DFT results

Task: estimate the HSE06 result for interstitial O near the interface of HfO2/SiO2 on Si(110) (0.7 Å into the amorphous SiO2 from interface 3, the second interface of SiO2 with HfO2, bonded to 1 Hf + 1 O at charge 0, bonded to 3 Hf at charge -2) (remark: one site in one model).
Answer: net spin moment (charge state 0) 0.00 μB, length of the O atom's shortest bond, to O (charge state 0) 1.462 Å and intrinsic atomic orbital (IAO) charge of the O atom (charge state 0) -0.45 e

Q: What does HSE06 give for a near-interface arsenic vacancy at the Al2O3/In0.5Ga0.5As(001) interface with cation termination (7.9 Å into the In0.5Ga0.5As from interface 2, the lower cation-terminated (001) face of In0.5Ga0.5As against Al2O3, at a site bonded to 2 Ga + 2 In) (remark: one site in one model)?
A: The net spin moment (charge state +2) is 1 μB, the shortest distance across the vacancy, In-In (charge state +2) is 3.99 Å and the largest Hirshfeld spin of one atom, on In (charge state +2) is 0.26 μB.

Q: What does HSE06 give for a regular Si-Si bond with added H and OH near the interface of nitrided SiO2 on Si(001) (1.2 Å into the Si from interface 1) (remark: one site in one model)?
A: The net spin moment (charge state +2) is 0.00 μB.

Q: What does HSE06 give for near-interfacial V_O defect containing 2 added F atoms, a-SiO2 on a-InGaZnO4 (0.7 Å into the amorphous InGaZnO4 from interface 2) (remark: one site in one model)?
A: The net spin moment (charge state 0) is 0.00 μB.